{"compound": "sapphire (Al2O3)", "system": "Bi dopant on an Al site, charge +1, spin 1/2, about C3 symmetry, nucleus: O with 3 Al at 1.87 to 2.01 Å and 1 Bi at 2.22 Å, 2.22 Å from the atom with the most spin, mean of 3 alike", "method": "r2SCAN on HSE06 geometries", "e²qQ/h for ¹⁷O [MHz]": 2.26, "spin density integrated over the atom's Voronoi cell [electrons]": 0.059}
{"compound": "bixbyite Y2O3", "system": "zirconium at the yttrium position next to hafnium at the yttrium position (ZrY–HfY), charge +1, spin 1/2, on the Y site with 6 O at a mean 2.28 Å and the Y site with 6 O at a mean 2.28 Å, about C1 symmetry, nucleus: O with 4 Y at 2.23 to 2.30 Å, 4.45 Å from the atom with the most spin", "method": "r2SCAN on HSE06 geometries", "e²qQ/h for ¹⁷O [MHz]": -0.82, "spin density integrated over the atom's Voronoi cell [electrons]": 0.054}